First-principles data

Formula, Space group, System, Theory, Result
Zr₄TiSe₅, #12, -, SevenNet-0 (machine-learned potential), modulus of rigidity (Hill average) 39.91 GPa; Young's modulus E in the Hill approximation 102.5 GPa; isotropic Poisson ratio (VRH) 0.284; longitudinal sound speed in the polycrystalline material 4.593 km s⁻¹; v_t (polycrystal) 2.521 km s⁻¹; elastic-constant Debye temperature T_D 301.6 K
CdSiP₂ chalcopyrite, -, -0.75% biaxial strain parallel to (001), DFT-HSE06, mean atomic volume 21.1 Å^3/atom
Mo₃Co₄Ni₅, #123, -2.25% strain applied along the [110] axis, PET-OMat-S (machine-learned potential), mean atomic volume 11.6 Å^3/atom
HgCd3S4, R3m, -, DFT-PBEsol, formation energy from the elements -0.51 eV per atom
C₂N₂O₆S₂, #15, P = 3 GPa, RS-DDH, calculated E_gap 6.82 eV
Y₃Sc₂In₂N₇, #139, -, DFT-PBEsol, calculated E_gap 0.24 eV
Sc₂Zn₃Si, #69, -, DFT-r2SCAN, formation energy from the elements -0.52 eV per atom
Mn₂GeI₆, #162, -, DFT (LDA), "largest atomic spin magnetic moment 4.150 μ_B; magnetocrystalline anisotropy energy (positive for an easy axis) 0.005 meV/atom; MCA energy density (+ easy axis, − easy plane) 0.027 MJ/m³; M_orb for the most magnetic atomic species 0.043 μ_B"
half-Heusler ErNiSb, F-43m, -1% biaxial strain in the (110) plane, HSE12s, average DOS within approximately ±0.2 eV of the Fermi level 0.027 states/eV per atom; degree of spin polarisation around E_F 16.66 %; largest atomic spin magnetic moment 3.035 μ_B
TiTa₂C, #65, at the lattice parameters of ZrTa₂C, DFT (LDA), calculated E_gap 0.00 eV
AgAl₂Se₄, #111, at the lattice parameters of AgAl₂Te₄, rMS-RPBEl, average DOS within approximately ±0.2 eV of the Fermi level 0.926 states/eV per atom
TaW₃C₂N₂, #8, -1.6% strain applied along the [001] axis, optB88-vdW, calculated E_gap 0.00 eV